| compound | symmetry | theory | remark | result |
|---|---|---|---|---|
| RaPbS$_{2}$ | #14 | DFT (r2SCAN) | - | magnetic moment 0.0 μB/atom |
| GdCuHg$_{7}$Zn$_{7}$Se$_{8}$S$_{8}$ | #8 | r²SCANh | - | largest atomic moment 6.99 μB; magnetisation 0.10 T |
| BaCrF$_{6}$ | #166 | hybrid DFT (HSE06) | the magnetic order is undecided | magnetic moment 0.2 μB/atom |
| Rb$_{3}$TaSe$_{4}$ | #31 | r²SCAN+rVV10 | - | theoretical band gap 2.8 eV |